Calculated properties

formula	space group	system	theory	remark	result	expt.
AlB₂N₃	P3m1	(112̄0) face, t_film = 8.2 Å	PET-MAD-S 1.6 (machine-learned potential)	-	surface energy 1.23 J/m2	-
Sn	P63/mmc	(0001) surface, 7.7 Å film, hydrogen-capped	GGA-PBE	-	computed smallest direct gap 0.146 eV	bulk Sn (α, Fd-3m): band gap = 0.0 eV (300 K)
Nb₂VSi₆	C222	(0 0 1) face, t_film = 6.5 Å	GGA-PBEsol	-	mean distance to the nearest neighbour 2.527 Å; distance between the film's outermost nuclei 4.302 Å; shortest distance between two atoms 2.518 Å	-
Co₂Ir₂C	P4/mmm	-	PET-OMat-S (machine-learned potential)	doubtful: the cell and its end members may not have kept one structure	energy of mixing from Co4C and Ir4C in the Pm-3m structure -35.38 meV/atom	-
Sc3InGa2N6	P3m1	O substituting for N (site 5 of 6), 1 in 24	r²SCAN	-	substitution energy -2.51 eV	-
Sn₂Si₂Ge₃C	Cm	(0 1 0) face, t_film = 9.7 Å	GGA-PBEsol	-	density of states within about 0.2 eV of the Fermi level 0.314 states/eV per atom	-
4H-Ge	P63/mmc	(0001) surface, 6.6 Å film, hydrogen-capped	GGA-PBEsol	-	electron affinity 3.90 eV	-
ordered Ge₀.₂₅Si₀.₇₅	R3m	(112̄0) face, 9.7 Å thick hydrogen-passivated film	r²SCAN	-	computed band gap 1.26 eV	-
In₅GaBAlP₈	Pm	-	r²SCAN	-	computed band gap 0.72 eV	-
Ti₂CO	R3̄m	-	GGA-PBEsol	-	elastic constant C13 149.2 GPa; elastic constant C33 413.0 GPa; elastic constant C44 154.5 GPa; Poisson's ratio (Hill average) 0.249; longitudinal speed of sound in a polycrystal 9.160 km/s; transverse speed of sound in a polycrystal 5.296 km/s	-
Ti₂CN	R3̄m	neutral antisite nitrogen on the carbon sublattice, 28 atoms/cell	DFT-LDA	-	density of states within about 0.4 eV of the Fermi level 0.322 states/eV per atom	-
ordered W₀.₅Mo₀.₅SeTe	Pm	atomically thin sheet, 1L nanosheet	HSE	-	ionization energy 5.24 eV	-
Bi₂InSbTe₆	-	titanium atom occupying a bismuth lattice site (site 2 of 2) in a sheet, 1 in every 4 substituted	MACE-MPA-0 (machine-learned potential)	-	substitution energy -0.84 eV	-
Sb2Te3	R-3m	sheet, 2 layers	GGA-PBE	-	computed band gap 0.41 eV	bulk Sb2Te3 (rhombohedral, R-3m): band gap = 0.3 eV
BiSbTe₃	P2/m	-	PBE+D3(BJ)	-	volume 33.1 Å³/atom	-
double perovskite Cs2AgInBr6	Fm-3m	neutral In vacancy, 40-atom cell	DFT-LDA	doubtful	net spin moment of the cell 0.002 μB; largest spin moment on one atom 0.000 μB	-